Calculated properties

At the transition-state theory on PBEsol with r2SCAN+rVV10's prefactor level, one Ni adatom on strained Ta(110) (ε_xx = ε_yy = +1.5%) (remark: not checked against measurements) shows a rate per path of hopping in the easiest direction (25 °C) of 1800 s⁻¹, a rate per path of hopping in the easiest direction (100 °C) of 110000 s⁻¹, a rate per path of hopping in the easiest direction (250 °C) of 1.3e+07 s⁻¹ and a rate per path of hopping in the easiest direction (400 °C) of 1.8e+08 s⁻¹. According to transition-state theory on PBEsol, a Cr adatom on Hf(0001) (remark: the same calculation in r2SCAN+rVV10 missed its lab check on barriers; only a scale, as the barrier is under 3 kT) has a rate per path of hopping in the easiest direction (25 °C) of 2.7e+11 s⁻¹, a rate per path of hopping in the easiest direction (100 °C) of 4e+11 s⁻¹, a rate per path of hopping in the easiest direction (250 °C) of 6.2e+11 s⁻¹ and a rate per path of hopping in the easiest direction (400 °C) of 7.9e+11 s⁻¹.